Computed values

r²SCAN+rVV10 run on amorphous Al₂O₃ slab terminated by 7.2 F per nm², reaction Ru(PhEt)(Et-chd) → Ru(PhEt)* + Et-chd (Ru(PhEt)(Et-chd) = (1-ethyl-1,4-cyclohexadiene)(ethylbenzene)ruthenium), 1.11 nm² periodic slab model (remark: one patch of a glass that a learned potential made; the slab has a lower form) finished: length of the new Ru-O bond in the product = 2.32 Å
r²SCAN+rVV10 run on hydroxylated hexagonal La2O3(0001), with 10.0 OH per nm², reaction O-H* + Ru(EtCp)2 → O-Ru(EtCp)* + EtCpH (Ru(EtCp)2 = bis(ethylcyclopentadienyl)ruthenium), 1.20 nm² cell (remark: the slab has a lower form; the surface has many forms, and lower ones may exist) finished: length of the new Ru-O bond in the product = 1.83 Å
r²SCAN+rVV10 run on amorphous RuO₂ film on Ru(0001) bearing 3.8 OH/nm² (model of the native oxide on Ru), reaction O-H* + RuCp2 → O-Ru(C5H5)* + CpH (RuCp2 = bis(cyclopentadienyl)ruthenium), 1.57 nm² periodic slab model (remark: one patch of a glass that a learned potential made) finished: length of the new Ru-O bond in the product = 1.96 Å
r²SCAN+rVV10 run on amorphous HfO2 with 6.7 OH per nm², reaction Ru(acac)3 → Ru(acac)2* + acac* (Ru(acac)3 = tris(acetylacetonato)ruthenium), 2.39 nm² cell (remark: one patch of a glass that a learned potential made) finished: length of the new Ru-O bond in the product = 2.05 Å, length of the new O-Hf bond in the product = 2.24 Å
r²SCAN+rVV10 run on amorphous Si₂N₂O slab bearing NH₂ (1.7 nm⁻²), OH (3.4 nm⁻²) and NH (3.4 nm⁻²), reaction O-H* + RuCp2 → O-Ru(C5H5)* + CpH (RuCp2 = bis(cyclopentadienyl)ruthenium), 1.18 nm² periodic slab model (remark: its edge-sharing tetrahedra may be unusually reactive; one patch of a glass that a learned potential made; the slab has a lower form) finished: length of the new Ru-O bond in the product = 1.92 Å
r²SCAN+rVV10 run on native oxide of tungsten, modeled as amorphous WO₃ with 4.1 OH per nm², reaction Ru(chd)(CO)3 → Ru(chd)(CO)2* + CO (Ru(chd)(CO)3 = tricarbonyl(1,3-cyclohexadiene)ruthenium), 1.46 nm² periodic slab model (remark: one patch of a glass that a learned potential made) finished: length of the new Ru-O bond in the product = 2.17 Å